{"formula": "free-standing (010) slab of monoclinic (P21/c) HfO2 with 6 cation layers", "case": "NH3 adsorbed on both faces, 1 per 26 Å² on each", "xc": "r²SCAN+rVV10", "remark": "not checked against measurements", "surface energy per unit area (mean of both faces, relative to the crystal and free NH3 at 0 K) [J/m²]": 1.20, "energy above the monoclinic bulk (space group P21/c), with NH3 referenced to the free molecule at 0 K [meV per cation]": 328.3, "E_ads per NH3 on the clean slab (negative if exothermic) [eV]": -0.984}
{"formula": "SiCl3(ads) on Rh(111)", "xc": "rev-vdW-DF2", "minimum bond length from adsorbed-species chlorine to surface rhodium [Å]": 2.52, "minimum bond length from adsorbed-species silicon to surface rhodium [Å]": 2.24, "largest Cl-Si bond length inside the adsorbate [Å]": 2.17}
{"formula": "aq. H2O2 oxidation of InCl2(H2O)-NH2 (In-N bond, InN cluster model)", "case": "stepwise oxidation mechanism, 3 additional explicit waters, etchant concentration 1 mol/L", "xc": "LC-ωPBE-D3(BJ)/SMD//B3LYP-D4", "remark": "this method missed its lab check; the change with temperature is unreliable; the metal has fewer neighbors than in many solids, so may react far more easily than its film; the metal may hold too few waters; ωB97M-V's barriers on metals are below measured ones", "log10 k (Eyring, per bond, k in s⁻¹, 80 °C, 1 M etchant)": -13.0}
{"formula": "amorphous InGaZnO4 of low density (5.24 g/cm³)", "case": "Zn atom (bonded to 3 O; to 4 O without the defect; 2.99 Å from the defect) at an O vacancy holding one H (charge -1; as H on metal; the missing O was bonded to 2 Ga and 1 Zn; nearest metals Ga at 1.7 Å, Ga at 1.8 Å, Zn at 3.1 Å, Zn at 3.3 Å and In at 3.4 Å)", "xc": "r2SCAN", "remark": "such values missed their lab check; a learned potential made the glass; metals trap two of the electrons, and in HSE06 such forms are almost never as stable as charge +1", "⁶⁷Zn C_Q [MHz]": 55.5, "quadrupolar asymmetry": 0.20}
{"formula": "SiH2(NEt2)2 adsorbed on fluorinated α-Al2O3(0001), with 15.3 bridging F per nm²", "case": "coverage 0.73 per nm², intact", "xc": "rev-vdW-DF2//r²SCAN+rVV10", "remark": "not checked against measurements", "adsorption energy (negative if bound) [eV]": -0.48}
{"formula": "interstitial H in a stack of amorphous SiO2 between TiN(001) electrodes with 1.7 more O per nm²", "case": "2.0 Å from the electrode's outer plane at interface 1, 8.6×10¹³ per cm²", "xc": "r2SCAN", "remark": "one site in one model", "defect-to-electrode electron transfer (Bader charge analysis)": -0.67, "d(H–Si), shortest bond of the H atom [Å]": 1.58, "hydrogen Bader charge [e]": -0.69}
{"formula": "Si(100)(2×1) with H–Si–Si–H dimers after replacement of H by F to a coverage of 6.8 × 10¹⁴ atoms/cm²", "case": "recoil ejection of SiF from the surface, SiF group with 3 Si–Si bonds to the solid and its Si at 1.51 Å below the outermost atom, launched as a whole with 8.461 eV along the outward normal, 1.18 nm² surface cell, T = 0 K, single trajectory", "xc": "r²SCAN molecular dynamics", "vertical displacement of SiF at 103.52 fs [Å]": 3.55, "vertical displacement of SiF at 129.67 fs [Å]": 4.06}
{"formula": "SiH3F* on Si-terminated t-MoSi2(112)", "xc": "RPBE//rev-vdW-DF2", "remark": "the same calculation in rev-vdW-DF2 missed its lab check", "adsorption energy E_ads (negative = bound) [eV]": 0.09, "E_form (ref. HF(g), SiH4(g), H2(g)) [eV]": -0.89}
{"formula": "bond-switching model of amorphous SiO2 at normal density", "case": "reaction Si-O + H2O → Si-OH + H-O of one molecule with one Si-O bond, a single typical 1.62 Å bond between the attacked Si (bound to 4 O) and the leaving O (bound to 2 Si, bond angle 157°)", "xc": "r²SCAN+rVV10", "remark": "this method missed its lab check on reaction energies; the glass is a bond-switching model", "overall reaction energy from the free gas molecule and guest-free glass to the product (negative if downhill) [eV]": 0.49}
{"formula": "clean Mo(110)", "case": "reacted Cl2 (split into 2 × Cl (on Mo)), adsorption density 0.89 nm⁻²", "xc": "r²SCAN on r²SCAN+rVV10 geometries", "remark": "other products may be lower", "WF after adsorption [eV]": 4.51}
{"formula": "CH3N(CH)CH2 adsorbed on Al-terminated RuAl(100)", "xc": "optB88-vdW//rev-vdW-DF2", "remark": "the same calculation in rev-vdW-DF2 missed its lab check", "E_form (ref. CH4(g), NH3(g), H2(g)) [eV]": 2.84}
{"formula": "acid dissociation [Cu(HSO4)(H2O)3] ⇌ [Cu(SO4)(H2O)3]⁻ + H⁺ in water", "case": "ligand, in any protonation state: sulfate", "xc": "PBE0-D3(BJ)/SMD//B3LYP-D4 with no outer waters and a literature proton hydration energy", "remark": "the same calculation in ωB97M-V/SMD missed its lab check; the method's mean absolute error on like measurements is 4.1 log units", "negative base-10 logarithm of the acid dissociation constant at 25 °C": 2.4}